Calculated properties

formation of MoNF2* and F* from MoNF3* on the Mo/N-terminated β-Mo2N(001) slab by RPBE//rev-vdW-DF2 => energy barrier for the surface reaction from the adsorbed initial state 0.73 eV
CCHCHCHCO(ads) → CCHCHCHC(ads) + O(ads) on Rh(111) at an O precoverage of 7.9 nm⁻², 1.01 nm² cell by r2SCAN+rVV10//rev-vdW-DF2 (remark: the same calculation in rev-vdW-DF2 missed its lab check on clean surfaces' barriers; the layer rearranges into a higher form than its reference, and a lower one may exist; the barrier may be too high, as the path starts above the reactants' lowest state; the search may have missed a lower arrangement of the layer; the slab's lower magnetic state isn't used) => energy barrier for the surface reaction from the adsorbed initial state 2.20 eV, E_a of the reverse step, with the products adsorbed apart as the reference 1.51 eV
CH2C(O)N* → CH2* + NCO* on Cu(111) by r2SCAN+rVV10//rev-vdW-DF2 (remark: the same calculation in rev-vdW-DF2 missed its lab check) => energy barrier for the surface reaction from the adsorbed initial state 0.84 eV
reaction Nb(CH3NCH2)(N(CH3)2)* → Nb(N(CH3)2)* + CH3NCH2* on Si-terminated NbSi2(10-12) by optB88-vdW//rev-vdW-DF2 (remark: the same calculation in rev-vdW-DF2 missed its lab check; the saddle has no imaginary mode on a rigid slab) => energy barrier for the surface reaction from the adsorbed initial state 1.18 eV
dissociation of cyclo[CH2CH2CHCHCH]* into CpH* and H* on the Mo(321) surface by rev-vdW-DF2 (remark: this method missed its lab check) => energy barrier for the surface reaction from the adsorbed initial state 0.31 eV
reaction cyclo[C(C(C)(CH))CHCHC(CH2)CHCH]* → cyclo[C(CC)CHCHC(CH2)CHCH]* + CH* on Ru(0001) by r2SCAN+rVV10//rev-vdW-DF2 (remark: the same calculation in rev-vdW-DF2 missed its lab check) => energy barrier for the surface reaction from the adsorbed initial state 0.94 eV
the reaction SiH3SiH2SiH2* → SiH2SiH2* + SiH3* on Si-terminated TiSi(210) (axes b < c < a) by r2SCAN+rVV10//rev-vdW-DF2 (remark: the same calculation in rev-vdW-DF2 missed its lab check; an adsorbate has partly split) => energy barrier for the surface reaction from the adsorbed initial state 0.63 eV
H-transfer step from adsorbed CH3N to the Ni(111) surface, CH3N* → CH2N* + H* by r2SCAN+rVV10//rev-vdW-DF2 (remark: the same calculation in rev-vdW-DF2 missed its lab check) => energy barrier for the surface reaction from the adsorbed initial state 0.75 eV
H-transfer step from adsorbed CH3C(CH)OH to the Ir(211) surface, CH3C(CH)OH* → CH3C(CH)O* + H* by optB88-vdW//rev-vdW-DF2 (remark: the same calculation in rev-vdW-DF2 missed its lab check; the barrier may be too low, as DFT didn't follow the whole path) => energy barrier for the surface reaction from the adsorbed initial state 0.51 eV
the reaction Ni(acac)* → Ni(CH3C(O)CHC(CH2)O)* + H* on Ni/Si-terminated NiSi(111), acac: acetylacetonate by RPBE//rev-vdW-DF2 (remark: the barrier may be far too high, as the path may not begin at the reactant's lowest pose) => energy barrier for the surface reaction from the adsorbed initial state 1.26 eV
H-transfer step from adsorbed CCHCHC to the Co(0001) surface, CCHCHC* → CCHCC* + H* by rev-vdW-DF2 (remark: this method missed its lab check) => energy barrier for the surface reaction from the adsorbed initial state 1.34 eV
transfer of one H atom from adsorbed cyclo[CH(SiH)CHCHCHCH] to the surface, giving cyclo[CH(Si)CHCHCHCH]*, on the silicon-terminated (111) facet of NiSi2 by rev-vdW-DF2 (remark: this method missed its lab check) => energy barrier for the surface reaction from the adsorbed initial state 0.73 eV